First-principles data

orthorhombic Na2Pd3O4 (No. 71), V(Na)^0, 36-atom cell, from the pure elements
functional: OFR2
remark: doubtful: it includes the strain energy of another functional's geometry
formation energy: 2.18 eV

triclinic La2YIn3Se4S2 (No. 2)
functional: SevenNet-l3i5 (machine-learned potential)
mixing energy relative to La2YIn3S6 and La2YIn3Se6 in the C2/m structure: -4.403 meV atom⁻¹

monoclinic SrMnF5 (No. 15), S(F) (site 1 of 3), 1 in 20
functional: r²SCAN
remark: not the ground state
total spin magnetic moment of the cell: 15 μ_B
maximum local spin moment: 3.394 μ_B

CrIr3 (P63/mmc), (0001) surface, 8.5 Å film
functional: GGA-PBEsol
E_vac − E_F: 5.51 eV